Computed values

Task: estimate the r²SCAN result for a Zn atom (neighbours O at 1.90, 2.02, 2.03, 2.15 and 2.35 Å; nearest metal Zn at 2.72 Å; 3.85 Å from the defect) at interstitial H (charge 0; as H on metal; nearest metals Zn at 1.7 Å, Ga at 2.2 Å, Zn at 2.8 Å, Ga at 2.8 Å and Ga at 3.0 Å) in amorphous InGaZnO4 (remark: a learned potential made the glass; this form is never the stable one in HSE06).
Answer: net s spin on the atom (in its PAW sphere) -0.001 electrons, net p spin on the atom (in its PAW sphere) -0.001 electrons and net d spin on the atom (in its PAW sphere) 0.004 electrons